Simulation summary

transition-state theory on r2SCAN+rVV10 run on bare W(110), reaction ZrCl4 → ZrCl3* + Cl* at a full inhibitor layer of (dimethylamino)trimethylsilane (bound by SiMe3(NMe2) → SiC5H14N* + ½ H2; 2.0 per nm²), 1.48 nm² cell, gas at 10 Pa (remark: not checked against measurements; a higher saddle may lie on the way; an unconfirmed saddle; the inhibitors move aside, over an unknown barrier; with estimated vibrations) finished: Arrhenius Ea of the reaction from the adsorbed state at 250 °C = 0.28 eV, log10 of the prefactor of the reaction from the adsorbed state in s⁻¹ at 250 °C = 13.1, log10 of the rate constant from the adsorbed state in s⁻¹ at 250 °C = 10.4, log10 of the reverse rate constant in s⁻¹ at 250 °C = 5.8, log10 of the gross forward rate per site in s⁻¹ at 250 °C, not corrected for the reverse reaction = 4.2
transition-state theory on optB88-vdW//r2SCAN+rVV10 run on methylated amorphous SiO2 as a model for SiOCH, with 2.8 Si–CH3 nm⁻² and 1.4 OH nm⁻², reaction O-H* + RuCpEt(CO)2 → O-RuEt(CO)2* + CpH (RuCpEt(CO)2 = dicarbonyl(cyclopentadienyl)(ethyl)ruthenium) at a full inhibitor layer of bis(dimethylamino)dimethylsilane (bound by SiMe2(NMe2)2 + H* → SiC4H12N* + C2H7N; 0.7 per nm²), at a gas pressure of 10 Pa, in a 1.45 nm² simulation cell (remark: not checked against measurements; one patch of a glass that a learned potential made; the slab may have a lower form; with estimated vibrations) finished: Arrhenius Ea of the reaction from the adsorbed state at 250 °C = 1.56 eV, log10 of the rate constant from the adsorbed state in s⁻¹ at 250 °C = -2.7, log10 of the reverse rate constant in s⁻¹ at 250 °C = 10.6, Arrhenius-form activation energy for release of the gaseous product from the surface at 250 °C = 0.77 eV, 250 °C desorption rate constant of the gaseous product, as log10(k/s⁻¹) = 10.1, log10 of the reaction probability per impingement at T = 250 °C = -13.8
transition-state theory on rev-vdW-DF2//r2SCAN+rVV10 run on amorphous Si3N4 with 4.3 NH2 and 4.3 NH per nm², reaction [C5H7O2]* + WCl5 → Cl* + [C5H7O2]WCl4 at a full inhibitor layer of acetylacetone (enol) (bound by Hacac + NH2* → C5H7O2* + NH3; 3.4 per nm²), 1.16 nm² cell, gas at 10 Pa (remark: not checked against measurements; a higher saddle may lie on the way; from a constrained structure, not a true saddle; its edge-sharing tetrahedra may be unusually reactive; one patch of a glass that a learned potential made; the slab has a lower form; with estimated vibrations) finished: Arrhenius Ea of the reaction from the adsorbed state at 400 °C = 4.15 eV, log10 of the rate constant from the adsorbed state in s⁻¹ at 400 °C = -17.8, log10 of the reverse rate constant in s⁻¹ at 400 °C = -5.5, log10 of the reaction probability per impingement at T = 400 °C = -25.2
transition-state theory on optB88-vdW//r2SCAN+rVV10 run on clean Mo(110), reaction [C4H9S]* + MoCp2H2 → H* + [C4H9S]MoH(C5H5)2* (MoCp2H2 = bis(cyclopentadienyl)dihydridomolybdenum) at a full inhibitor layer of butanethiol (bound by BuSH → C4H9S* + ½ H2; 5.9 per nm²), less one molecule per cell,, at a gas pressure of 10 Pa, in a 1.54 nm² simulation cell (remark: not checked against measurements; from a constrained structure, not a true saddle; the top may be a constrained point on the way into the layer; with estimated vibrations) finished: Arrhenius Ea of the reaction from the adsorbed state at 250 °C = 0.98 eV, log10 of the rate constant from the adsorbed state in s⁻¹ at 250 °C = 2.6, log10 of the reverse rate constant in s⁻¹ at 250 °C = 6.4, log10 of the gross forward rate per site in s⁻¹ at 250 °C, not corrected for the reverse reaction = -4.4
transition-state theory on r2SCAN+rVV10 run on clean Co(0001), reaction HfCl4 → HfCl3* + Cl* at a full inhibitor layer of aniline (bound by aniline → C6H6N* + ½ H2; 2.0 per nm²), less one molecule per cell,, at a gas pressure of 10 Pa, in a 1.47 nm² simulation cell (remark: not checked against measurements; an unconfirmed saddle; with estimated vibrations) finished: Arrhenius Ea of the reaction from the adsorbed state at 250 °C = 0.16 eV, log10 of the prefactor of the reaction from the adsorbed state in s⁻¹ at 250 °C = 13.1, log10 of the rate constant from the adsorbed state in s⁻¹ at 250 °C = 11.6, log10 of the reverse rate constant in s⁻¹ at 250 °C = 11.7, log10 of the gross forward rate per site in s⁻¹ at 250 °C, not corrected for the reverse reaction = 4.1
transition-state theory on r2SCAN+rVV10 run on H-terminated Ge(100)-(2×1), one H per surface dimer atom, reaction Ge-H* + SnCl4 → Ge-Cl* + SnHCl3, at a gas pressure of 10 Pa, in a 1.28 nm² simulation cell (remark: this method missed its lab check on sticking probabilities) finished: Arrhenius Ea of the reaction from the adsorbed state at 250 °C = 0.85 eV, log10 of the prefactor of the reaction from the adsorbed state in s⁻¹ at 250 °C = 12.3, log10 of the rate constant from the adsorbed state in s⁻¹ at 250 °C = 4.1, log10 of the reverse rate constant in s⁻¹ at 250 °C = 4.4, log10 of the reaction probability per impingement at T = 250 °C = -8.6
transition-state theory on rev-vdW-DF2//r2SCAN+rVV10 run on bare TiN(100), reaction [C4H9O3P]H* + MoF6 → [C4H9O3P]MoF5* + HF at a full inhibitor layer of butylphosphonic acid (bound by BuPO3H2 → PC4H10O3* + ½ H2; 5.6 per nm²), less one molecule per cell,, 1.78 nm² cell, gas at 10 Pa (remark: not checked against measurements; from a constrained structure, not a true saddle; the adsorbed precursor is ionized, so this holds only at about one per cell; the top may be a constrained point on the way into the layer; with estimated vibrations) finished: Arrhenius Ea of the reaction from the adsorbed state at 400 °C = 0.34 eV, log10 of the rate constant from the adsorbed state in s⁻¹ at 400 °C = 9.6
transition-state theory on optB88-vdW//r2SCAN+rVV10 run on clean Ru(0001), reaction [C4H7O]* + Ru(PhEt)(Et-chd) → [C4H7O]Ru(PhEt)* + Et-chd (Ru(PhEt)(Et-chd) = (1-ethyl-1,4-cyclohexadiene)(ethylbenzene)ruthenium) at a full inhibitor layer of butanal (bound by butanal → C4H7O* + ½ H2; 3.8 per nm²), at a gas pressure of 10 Pa, in a 1.57 nm² simulation cell (remark: not checked against measurements; from a constrained structure, not a true saddle; with estimated vibrations) finished: Arrhenius Ea of the reaction from the adsorbed state at 250 °C = 2.14 eV, log10 of the rate constant from the adsorbed state in s⁻¹ at 250 °C = -5.6, log10 of the reaction probability per impingement at T = 250 °C = -15.3
transition-state theory on optB88-vdW//r2SCAN+rVV10 run on amorphous Al2O3 surface bearing 7.2 OH groups per nm², reaction O-H* + BuCHCH2 → O-(BuCHCH2·H)* (BuCHCH2 = 1-hexene), at a gas pressure of 10 Pa, in a 1.11 nm² simulation cell (remark: r2SCAN+rVV10 missed its lab check on sticking probabilities; one patch of a glass that a learned potential made; the slab has a lower form) finished: Arrhenius Ea of the reaction from the adsorbed state at 250 °C = 1.37 eV, log10 of the rate constant from the adsorbed state in s⁻¹ at 250 °C = -2.8, log10 of the reverse rate constant in s⁻¹ at 250 °C = -1.2, log10 of the gross forward rate per site in s⁻¹ at 250 °C, not corrected for the reverse reaction = -7.5
transition-state theory on optB88-vdW//r2SCAN+rVV10 run on clean Cu(111), reaction MeSO3H → O3SMe* + H* (by O-H scission; MeSO3H = methanesulfonic acid), at a gas pressure of 10 Pa, in a 0.88 nm² simulation cell (remark: r2SCAN+rVV10 missed its lab check on sticking probabilities) finished: Arrhenius Ea of the reaction from the adsorbed state at 250 °C = 0.33 eV, log10 of the rate constant from the adsorbed state in s⁻¹ at 250 °C = 9.5, log10 of the reverse rate constant in s⁻¹ at 250 °C = 3.8, log10 of the reaction probability per impingement at T = 250 °C = -2.1
transition-state theory on HSE06-D3(BJ)//r2SCAN+rVV10 run on amorphous HfO2 with 6.7 OH per nm², reaction WCl5 → WCl4* + Cl*, 1.19 nm² cell, gas at 10 Pa (remark: r2SCAN+rVV10 missed its lab check on sticking probabilities; a higher saddle may lie on the way; includes a rearrangement of the surface; one patch of a glass that a learned potential made; other bonds change too) finished: Arrhenius Ea of the reaction from the adsorbed state at 250 °C = 0.25 eV, log10 of the rate constant from the adsorbed state in s⁻¹ at 250 °C = 9.5, log10 of the gross forward rate per site in s⁻¹ at 250 °C, not corrected for the reverse reaction = 4.1
transition-state theory on rev-vdW-DF2//r2SCAN+rVV10 run on (0001) face of 4H-SiC with a single OH on every outermost silicon, reaction OH* + BuSH → SBu* + H2O (BuSH = butanethiol), at a gas pressure of 10 Pa, in a 0.98 nm² simulation cell (remark: this method missed its lab check on sticking probabilities; a higher saddle may lie on the way; on the hexagonally stacked one of this polytype's two terraces) finished: Arrhenius Ea of the reaction from the adsorbed state at 250 °C = 3.11 eV, log10 of the rate constant from the adsorbed state in s⁻¹ at 250 °C = -19.5, log10 of the reverse rate constant in s⁻¹ at 250 °C = -9.1, log10 of the reaction probability per impingement at T = 250 °C = -33.3
transition-state theory on HSE06-D3(BJ)//r2SCAN+rVV10 run on amorphous TiO2 with 4.1 OH per nm², reaction O-H* + Ru(tmm)(CO)3 → O-Ru(CO)3(tmm·H)* (Ru(tmm)(CO)3 = tricarbonyl(trimethylenemethane)ruthenium) at a full inhibitor layer of acetic acid (bound by AcOH + OH* → C2H3O2* + H2O; 4.1 per nm²), less one molecule per cell,, 1.46 nm² cell, gas at 10 Pa (remark: not checked against measurements; one patch of a glass that a learned potential made; with estimated vibrations) finished: Arrhenius Ea of the reaction from the adsorbed state at 250 °C = 1.11 eV, log10 of the rate constant from the adsorbed state in s⁻¹ at 250 °C = 1.7, log10 of the reverse rate constant in s⁻¹ at 250 °C = 0.9, log10 of the gross forward rate per site in s⁻¹ at 250 °C, not corrected for the reverse reaction = -3.8
transition-state theory on r2SCAN+rVV10 run on OH-terminated wz-CoO(0001), 5.7 bridge-bonded OH per nm², a model for cobalt's native oxide, reaction MoCl5 → MoCl4* + Cl*, at a gas pressure of 10 Pa, in a 1.40 nm² simulation cell (remark: this method missed its lab check on sticking probabilities; a higher saddle may lie on the way; a lower path may exist; includes a rearrangement of the surface; other bonds change too) finished: Arrhenius Ea of the reaction from the adsorbed state at 250 °C = 0.40 eV, log10 of the prefactor of the reaction from the adsorbed state in s⁻¹ at 250 °C = 12.8, log10 of the rate constant from the adsorbed state in s⁻¹ at 250 °C = 9.0, log10 of the gross forward rate per site in s⁻¹ at 250 °C, not corrected for the reverse reaction = 4.1
transition-state theory on optB88-vdW//r2SCAN+rVV10 run on AlN(0001) with 75% of the surface Al atoms bearing NH2 and 25% bearing NH3, reaction N-H* + Ru(dmpd)2 → N-Ru(dmpd)* + Hdmpd (Ru(dmpd)2 = bis(2,4-dimethylpentadienyl)ruthenium), at a gas pressure of 10 Pa, in a 1.00 nm² simulation cell (remark: r2SCAN+rVV10 missed its lab check on sticking probabilities; a lower path may exist; the polar slab has an unscreened field) finished: Arrhenius Ea of the reaction from the adsorbed state at 250 °C = 2.48 eV, log10 of the rate constant from the adsorbed state in s⁻¹ at 250 °C = -11.2, log10 of the reverse rate constant in s⁻¹ at 250 °C = 7.0, log10 of the reaction probability per impingement at T = 250 °C = -21.2